First-principles data

| Crystal | Symmetry | System | Theory | Ionization potential [eV] |
|---|---|---|---|---|
| 3C-carborundum | F-43m, #216 | (110) surface plane, slab thickness 9.2 Å, H-passivated | WC | 5.06 |